{"formula": "gaseous ZnF(acac)", "case": "name: (acetylacetonato)fluorozinc", "xc": "G0W0@ωB97X-D3(BJ)//ωB97X-D3(BJ)", "remark": "not checked against measurements", "binding energy of occupied level 8 (counted from the highest, with levels of like energy grouped) [eV]": 14.1, "binding energy of occupied level 9 (counted from the highest, with levels of like energy grouped) [eV]": 14.6, "binding energy of occupied level 10 (counted from the highest, with levels of like energy grouped) [eV]": 14.8, "binding energy of occupied level 11 (counted from the highest, with levels of like energy grouped) [eV]": 15.2, "binding energy of occupied level 12 (counted from the highest, with levels of like energy grouped) [eV]": 15.5, "binding energy of occupied level 13 (counted from the highest, with levels of like energy grouped) [eV]": 15.8}